Calculated properties

At the r²SCAN level, K2Zn6O7 (space group P42/mnm) (-0.75% biaxial strain in the (100) plane) shows a calculated minimum direct band gap of 1.348 eV.

According to PET-OMat-S (machine-learned potential), orthorhombic ordered In0.75Ga0.25P (space group Amm2) has a formation energy of -0.26 eV/atom.